Computed values

HgNa2SiS4 [I-42m]
functional: r²SCAN
CBM effective mass: 0.26 mₑ

Mn5Al2 intermetallic [C2/m], at 6 GPa
functional: r²SCAN
near-Fermi-level density of states (DOS, window half-width ≈ 0.2 eV): 0.825 states/eV per atom

magnesium tin oxide (MgSnO2) [I4mm], -0.5% biaxial strain in the (100) plane
functional: HSE06+D3
cell length c: 9.189 Å
mass density: 4.380 g/cm³
average nearest-neighbor distance: 2.046 Å
minimum first-shell coordination distance d_min of O: 2.009 Å
maximum distance from O to its first-shell neighbors: 2.150 Å

Al2InP2N [Imm2]
functional: LDA
V/N: 17.7 Å³/atom

cesium rubidium selenide (CsRbSe) [P4/nmm]
functional: PBEsol
calculated bandgap: 1.82 eV

Cd3Zn3Te5Se [Cm]
functional: vdW-DF2
calculated lowest direct bandgap: 0.421 eV

magnesium zirconium carbide (MgZr2C) [R-3m], on the lattice of MgTi2C
functional: r²SCAN
average nearest-neighbor distance: 2.404 Å
mean Zr-site bond distance (CN = 3): 2.202 Å

TaRhCo intermetallic [P63/mmc]
functional: MACE-MPA-0 (machine-learned potential)
remark: without LO-TO splitting
top zone-centre optical mode: 234 cm⁻¹